Task: estimate the HSE06 result for TaNbP2 [Cm, #8] (remark: doubtful: the step to a band edge, which was taken from another method's bands, may not hold here).
Answer: calculated E_gap 0.0 eV

As measured, unstrained PtGe (B31, Pnma) has a band gap of 0 eV (a metal, no gap).
Task: estimate the PBE result for PtGe (platinum monogermanide) [Pnma, #62] (at the lattice parameters of NiGe).
Answer: calculated E_gap 0.0 eV

Q: What does PBEsol give for Li4VCO6 [C2, #5]?
A: The calculated E_gap is 0.3 eV.

Task: estimate the rev-vdW-DF2 result for W3MoTe8 [Pmm2, #25] (under biaxial strain of +3% in the (010) plane).
Answer: calculated E_gap 0.5 eV

Q: What does PBEsol give for TiTaO4 [P-4m2, #115] (external pressure of 4 GPa)?
A: The calculated E_gap is 0.0 eV.

Q: What does PBE give for InGa2AlAs4 [Cm, #8] (+1.5% uniaxial deformation along [001], cell otherwise fixed)?
A: The calculated E_gap is 0.5 eV.

Task: estimate the r2SCAN+D3(BJ) result for WV2ReS8 [Pmm2, #25] (at the lattice parameters of WMo2ReS8).
Answer: calculated E_gap 0.0 eV

When KO3I (P1) is measured, the optical gap is 4.02 eV (single crystal, 298 K, optical absorption edge).
Q: What does PBE give for rhombohedral KO3I [R3m, #160]?
A: The calculated E_gap is 2.5 eV.

Task: estimate the PBEsol+D3(BJ)-ATM result for SiCO4 [Cmmm, #65] (external pressure of 10 GPa).
Answer: calculated E_gap 1.9 eV

Task: estimate the HSE06 result for CdZnO2 [R3m, #160].
Answer: calculated E_gap 1.4 eV

Task: estimate the PBE result for CdPbSeTe [R3m].
Answer: calculated E_gap 0.2 eV

Q: What does revPBE give for NbMoN2 [P-3m1, #164]?
A: The calculated E_gap is 0.0 eV.

Task: estimate the GW (G0W0 from PBEsol) result for Ag2InGaO4 [P2/m, #10].
Answer: calculated E_gap 1.5 eV

Q: What does r²SCAN give for HgSnCO [R3m, #160]?
A: The calculated E_gap is 0.0 eV.

Q: What does HSE06@PBE give for a sheet of Ge4SSeTe2 (+0.8% biaxial strain in its plane)?
A: The calculated E_gap is 1.2 eV.

Q: What does PBE+D3(BJ)+SOC give for Ca2AuAs [Fm-3m, #225] (under biaxial strain of +3% in the (110) plane)?
A: The calculated E_gap is 0.0 eV.